CdO2 in P4_2/mnm by r2SCAN -> high-frequency dielectric constant ε_∞ used in the polaron model 4.16
Ti2O3F2 in Immm by r2SCAN -> high-frequency dielectric constant ε_∞ used in the polaron model 4.29, static relative permittivity ε_s entering the polaron model 35.3
Ag3PO4 in P-43n by r2SCAN -> high-frequency dielectric constant ε_∞ used in the polaron model 4.11
3R-CuScO2 by r2SCAN -> high-frequency dielectric constant ε_∞ used in the polaron model 5.50, static relative permittivity ε_s entering the polaron model 12.6